1. K3NaOsO6 (R-3c): r2SCAN shifted to the HSE06 gap RI (long-wavelength limit) 2.10, ε_inf 4.42, refractive index n (λ = 589 nm) 2.31, long-wavelength birefringence 0.015, birefringence at a wavelength of 589 nm 0.004, E_onset (direct absorption, α = 1/μm) 2.72 eV
2. Sr2CaMoO6 (C2/m): r2SCAN shifted to the HSE06 gap RI (long-wavelength limit) 2.11, ε_inf 4.44, refractive index n (λ = 589 nm) 2.19, long-wavelength birefringence 0.023, birefringence at a wavelength of 589 nm 0.027, V_d 18
3. Na2SbF6 (P42/mnm): r2SCAN shifted to the HSE06 gap RI (long-wavelength limit) 1.59, ε_inf 2.53, refractive index n (λ = 589 nm) 1.24, long-wavelength birefringence 0.038, birefringence at a wavelength of 589 nm 0.163, E_onset (direct absorption, α = 1/μm) 1.60 eV
4. CoTh6Cl15 (Im-3m): r2SCAN+rVV10 shifted to the HSE06 gap RI (long-wavelength limit) 2.26, ε_inf 5.11, refractive index n (λ = 589 nm) 2.15, E_onset (direct absorption, α = 1/μm) 1.42 eV, calculated optical absorption onset relative to E_g 0.00 eV, E_onset (direct absorption, α = 10/μm) 1.63 eV
5. LuBiO4 (P21/c): r2SCAN shifted to the HSE06 gap RI (long-wavelength limit) 2.27, ε_inf 5.16, refractive index n (λ = 589 nm) 2.47, long-wavelength birefringence 0.090, birefringence at a wavelength of 589 nm 0.109, E_onset (direct absorption, α = 1/μm) 2.28 eV
6. La2Bi4O9 (C2): r2SCAN shifted to the HSE06 gap RI (long-wavelength limit) 2.32, ε_inf 5.37, refractive index n (λ = 589 nm) 2.44, long-wavelength birefringence 0.066, birefringence at a wavelength of 589 nm 0.103, E_onset (direct absorption, α = 1/μm) 2.95 eV
7. RbKMg2As2 (P4mm): r2SCAN+rVV10 shifted to the HSE06 gap RI (long-wavelength limit) 2.52, ε_inf 6.36, refractive index n (λ = 589 nm) 2.89, long-wavelength birefringence 0.040, birefringence at a wavelength of 589 nm 0.118, E_onset (direct absorption, α = 1/μm) 2.02 eV
8. Na2LiCe3S6 (C2/m): r2SCAN shifted to the HSE06 gap RI (long-wavelength limit) 2.10, ε_inf 4.43, refractive index n (λ = 589 nm) 2.18, long-wavelength birefringence 0.119, birefringence at a wavelength of 589 nm 0.146, V_d 16